Computed values

Compound  Symmetry  System  Method  Remark  Result  expt.
UPt3  P6_3/mmc  (0001)-oriented surface, 5.0 Å thin film  PBEsol+SOC  doubtful  surface energy 1.57 J/m²  -
ZrNi4P2  P42/mnm  neutral Zr vacancy, 28-atom cell  BEEF-vdW  -  density of states within about 0.4 eV of the Fermi level 0.697 states/eV per atom  -
VS  Pnma  -  hybrid DFT (HSE06)  doubtful: it includes the strain energy of another functional's geometry  formation energy -1.03 eV per atom  VS (B8, P63/mmc): formation enthalpy = -188 kJ/mol (298 K)
In2CuAu3Sn3  P3m1  Zn-for-In substitution (4-fold site), sublattice concentration 1/8  r2SCAN+SOC  -  density of states within about 0.4 eV of the Fermi level 0.337 states/eV per atom  -
BaCuAs  P213  (001) surface, 9.9 Å film  hybrid DFT (HSE06)  -  surface energy 0.60 J/m²  -
AgAlSiTe3Se  P1  -  hybrid DFT (HSE06)  -  volume 29.6 Å³ per atom  -
Pb3Sn2SeTe4  I4/mmm  (1 1 0)-oriented surface, 6.3 Å thin film  HISS  -  calculated band gap 1.11 eV  -
RuRh3Co2  P3m1  (11-20)-oriented surface, 4.0 Å thin film  HISS  doubtful: it includes the strain energy of another functional's geometry  surface energy 2.01 J/m²  -
Ga4SeSTe4  Cm  -  GLLB-SC  doubtful  electron effective mass 0.17 electron masses  -
CdSnPSb  P1  Pb-for-Sn substitution, sublattice concentration 1/10  PET-OMat-S (machine-learned potential)  -  substitution energy 0.58 eV  -
Ba3Cr2S6  R-3c  La substituting for Ba, 1 in 12  DFT (r2SCAN)  not the ground state  substitution energy -0.57 eV  -
CaPb3Cu4As4F4  I4mm  -  r2SCAN+SOC  doubtful: it includes the strain energy of another functional's geometry  formation energy -1.13 eV per atom  -